Simulation summary

Crystal	Space group	Case	Method	Result
zirconium sulfocarbide MAX phase	-	-	r²SCAN	highest phonon energy 71 meV
h-yttrium manganate	P63cm, #185	at 600 K	r2SCAN+U	cubic forces at classical thermal displacements percent of harmonic 21; four phonon percent of heat carrying phonons scattering 8; tunnelling percent of conductivity 17